Computed values

barium telluride (Ba2Te3) in I41md, (110) face, t_film = 9.4 Å; WC (remark: doubtful); surface energy σ 0.5 J/m2
mercury tin nitride (HgSnN2) in P3m1, (11-20) face, t_film = 7.1 Å; PET-OMat-S (machine-learned potential); surface energy σ 0.7 J/m2
calcium palladium phosphide (CaPd2P2) in I4/mmm, (100) face, t_film = 4.1 Å; PET-OMat-S (machine-learned potential); surface energy σ 0.8 J/m2
LaOF in F-43m, (110) surface, 4.1 Å film; GGA-PBE; surface energy σ 0.5 J/m2